{"compound": "In2Ga3AlAs5P", "space_group": "P1", "method": "PBE", "density [g/cm³]": 4.826, "mean distance to the nearest neighbour [Å]": 2.486, "lattice constant a [Å]": 5.849, "lattice constant b [Å]": 5.863, "lattice constant c [Å]": 9.217, "mean distance from As to its 4 nearest neighbours [Å]": 2.548}
{"compound": "In2AlSb3", "space_group": "Pm", "method": "r2SCAN", "density [g/cm³]": 5.186, "mean distance to the nearest neighbour [Å]": 2.744, "lattice constant a [Å]": 7.870, "lattice constant b [Å]": 4.547, "lattice constant c [Å]": 11.13, "β of the conventional cell [°]": 90.02}
{"compound": "ordered Al0.5In0.5N", "space_group": "P4/mmm", "method": "PBEsol", "density [g/cm³]": 6.597, "mean distance to the nearest neighbour [Å]": 2.202, "mean distance from Al to its 6 nearest neighbours [Å]": 2.203, "mean distance from In to its 6 nearest neighbours [Å]": 2.203}
{"compound": "Li3AgAuF5", "space_group": "Imm2", "method": "PBEsol", "density [g/cm³]": 6.755, "mean distance to the nearest neighbour [Å]": 2.029, "lattice constant a [Å]": 2.870, "lattice constant b [Å]": 4.003, "lattice constant c [Å]": 18.00, "mean distance from Ag to its 6 nearest neighbours [Å]": 2.570}